Calculated properties

tetragonal Ag4 Mg1 (space group I4/m, no. 87) / DFT-r2SCAN / compression modulus 92 GPa
Mg2PtCu (space group Fm-3m), spin-orbit: if heavy / the Boltzmann equation for a metal (r²SCAN, scaled by Ziman's formula, with PBEsol's spin-orbit correction) / phonon contribution to the resistivity at 77 K from Ziman's formula with the r2SCAN functional and any spin-orbit coupling (SOC) correction 1.34 μΩ·cm
rhombohedral Bi1 Ga1 Se2 (space group R-3m, no. 166), (01-12) surface plane / r²SCAN+rVV10 / surface formation energy 0.27 J/m^2
orthorhombic Ba2 O4 Ti1 (space group Fmm2, no. 42) / DFT-r2SCAN / rigidity modulus 47 GPa / modulus of elasticity in tension 122 GPa
SrHg3Ti4O12 (space group R3) / Meep, on r²SCAN with the gap of HSE06 / flat-lens zone efficiency at λ = 532 nm 66 %
monoclinic Au3 Ni1 O6 (space group C2/c, no. 15), temperature: 300, grain: 50 / Boltzmann equation in r²SCAN+U / average frequency-normalised phonon broadening at 300 K from r2SCAN+U Boltzmann transport calculations 1.08 % / wave-like tunneling fraction of the lattice thermal conductivity at 300 K from the Boltzmann transport equation with r2SCAN+U 1.01 %
Zr4Nb4Ni (space group Cmc21) / isotropic Eliashberg theory in r²SCAN / isotropic Eliashberg Tc 9.0 K
triclinic Ag1 Au3 O6 (space group P1, no. 1) / DFT-HSE06 / calculated energy gap 1.88 eV
RbTlGa2Te3 (space group P2/m), (10-1) surface / r²SCAN+rVV10 / surface formation energy 0.31 J/m^2
HfTaN2 (space group R-3m) / r²SCAN, for the best-conducting or the mean polarisation / Epl of the lowest plasmon mode (best-conducting or average polarization) 4.14 eV
tetragonal Ca1 Dy3 Ni6 O2 P6 (space group P4mm, no. 99) / DFT-r2SCAN / compression modulus 123 GPa
Hf3Si (space group I-4) / DFT-r2SCAN / mass density 11.79 g/cc / energy relative to competing phases 54 meV atom⁻¹ / cohesive energy (E_coh) 6.48 eV atom⁻¹ / DOS at the Fermi level 0.92 per eV per atom
rhombohedral Ca2 Li1 Mg1 N2 (space group R3m, no. 160) / DFT-r2SCAN / formation enthalpy -0.81 eV atom⁻¹
tetragonal B5 H2 Li3 O10 (space group P41212, no. 92) / Boltzmann equation in r²SCAN / r2SCAN BTE coherent share of κ_lat at 300 K 24.00 % / mean relative spectral width of the phonon modes at 300 K from Boltzmann transport theory at the r²SCAN level 3.00 %
AlNOF4 (space group Pmmn) / DFT-HSE06 / calculated Eg (direct) 4.56 eV
hexagonal Ge3 La1 O13 Sr1 Y3 (space group P63, no. 173) / DFT-r2SCAN / calculated energy gap 4.44 eV
Li8Al6Ti6TaNb9O50 (space group P1) / DFT-HSE06 / calculated energy gap 3.27 eV
Ag3PS4 (space group Cm), (001) surface / r²SCAN+rVV10 / surface formation energy 0.45 J/m^2
orthorhombic Ba1 O4 Tl1 V1 (space group Pnma, no. 62) / DFT-HSE06 / calculated Eg (direct) 4.90 eV / calculated band gap including spin-orbit coupling 4.54 eV
cubic B4 Ga1 N1 O6 (space group F-43m, no. 216), spin polarization neglected / r²SCAN+U / formation enthalpy -2.35 eV atom⁻¹
tetragonal Cu1 Mg5 O6 (space group P4/mmm, no. 123) / r²SCAN+U (remark: the magnetic order is undecided) / largest atomic magnetic moment 0.69 μB / magnetic polarization J 0.10 T / magnitude of the spin polarisation P at the Fermi energy 100 %
orthorhombic Ge1 O4 Pt1 (space group Cmmm, no. 65), (130) surface plane / DFT-r2SCAN / surface formation energy 1.56 J/m^2
Ga3AlGeTe4 (space group P1) / r²SCANh / formation enthalpy -0.43 eV atom⁻¹
tetragonal Ru4 Sn1 V2 Zn1 (space group P4/mmm, no. 123), (111) surface plane / DFT-r2SCAN / work function Φ 4.15 eV